CuPt-ordered GaP₀.₅As₀.₅ (space group R3m) by rSCAN -> mean electron mass 0.11 electron masses
ScLuO₃ (space group P3m1) by PBE -> mean electron mass 1.04 electron masses